DFT (PBEsol) predicts that Ti2NbCo4Al5 (Pm) has a density of states within about 0.4 eV of the Fermi level of 0.791 states/eV per atom and an energy of mixing from Ti3Co4Al5 and Nb3Co4Al5 in the Pm structure of 5.103 meV/atom.
DFT (r2SCAN) gives ZrNb2 (P-6m2) a density of states within about 0.4 eV of the Fermi level of 1.156 states/eV per atom.
r2SCAN+rVV10 gives Re3MoO12 (P4/mmm) a density of states within about 0.4 eV of the Fermi level of 0.209 states/eV per atom.
DFT (r2SCAN) gives Se substituting for N (site 1 of 2) in Hf3CN2 (P6322) (25% Se) a density of states within about 0.4 eV of the Fermi level of 0.213 states/eV per atom.
DFT (PBEsol) gives neutral antisite Nb on the Al sublattice in Al1 Cu1 Nb2 (#47) (supercell of 32 atoms) a density of states within about 0.4 eV of the Fermi level of 0.659 states/eV per atom.
DFT (PBEsol) predicts that a neutral Hf-on-Zr antisite in HfZrCN (R-3m) (32-atom cell) has a density of states within about 0.4 eV of the Fermi level of 0.233 states/eV per atom.
TPSS predicts that Ge1 Pd2 Si3 W3 (#42) has a density of states within about 0.4 eV of the Fermi level of 0.696 states/eV per atom.
DFT (PBEsol) predicts that neutral antisite Al on the Ni sublattice in Al5 Cu1 Ni4 (#83) (supercell of 30 atoms) has a density of states within about 0.4 eV of the Fermi level of 0.281 states/eV per atom.
PBE+D3(BJ) gives SnGeSe4 (C2/m) (remark: doubtful) a density of states within about 0.4 eV of the Fermi level of 0.219 states/eV per atom.
DFT (PBE) gives Al1 As1 In2 N2 (#6) a density of states within about 0.4 eV of the Fermi level of 0.110 states/eV per atom.
DFT (r2SCAN) gives Pd2SiGe (Pmc21) a density of states within about 0.4 eV of the Fermi level of 0.249 states/eV per atom.
r2SCAN+D3(BJ) gives P substituting for Se in 1T-PtSe2 (P-3m1) (5.56% P) (remark: doubtful: the average over energy may be far from the value at the Fermi level itself, and can even change the other way) a density of states within about 0.4 eV of the Fermi level of 0.198 states/eV per atom.
DFT (r2SCAN) predicts that a substitutional Cd impurity at the Cu site in Ca1 Cu1 P1 (#194) (Cd doping level: 25%) has a density of states within about 0.4 eV of the Fermi level of 0.204 states/eV per atom.
DFT (PBEsol) gives a neutral vacancy on the Zr sublattice in C3 Ta2 Zr1 (#164) (supercell of 24 atoms) a density of states within about 0.4 eV of the Fermi level of 0.261 states/eV per atom.
DFT (r2SCAN) gives Ti substituting for Sc in B2 ScAl (Pm-3m) (1 in 16) a density of states within about 0.4 eV of the Fermi level of 0.499 states/eV per atom.
DFT (PBEsol) predicts that a neutral vacancy on the Na sublattice in Na1 Sb2 (#227) (supercell of 48 atoms) (remark: doubtful) has a density of states within about 0.4 eV of the Fermi level of 0.238 states/eV per atom.